Compound; Symmetry; Case; Method; Remark; Formation energy [eV/atom]; experiment
TiPdSi; No. 129; -; TPSS; doubtful: it includes the strain energy of another functional's geometry; -0.49; -
Au2In2S3Te; C2; -; AM05; -; -0.23; -
RhSi; C2/m; -; TPSS; doubtful: it includes the strain energy of another functional's geometry; -0.78; RhSi (P213): formation enthalpy -122.17 kJ/mol
Ba₂ZnBi₂; No. 36; -; r²SCAN; -; -0.89; -
Ga₆N₂P₃As; No. 156; -; HSE06; doubtful: it includes the strain energy of another functional's geometry; -0.25; -
RuFe₂ZnC; No. 123; -; mBEEF; -; 0.07; -
YAgO₃; No. 167; -; r²SCAN; -; -1.85; -
TiZr₂S₅Se; No. 8; -; r2SCAN+rVV10; doubtful: it includes the strain energy of another functional's geometry; -1.70; -
CoRuAl; No. 107; -; RPA@PBEsol; doubtful: it includes the strain energy of another functional's geometry; -0.25; -
Li₃CrO₈; No. 121; -; r²SCAN; -; -1.24; -
AgVS₂; No. 194; -; MACE-MPA-0 (machine-learned potential); -; -0.62; -
GeInGaTe4; -; sheet; r²SCAN; -; -0.20; -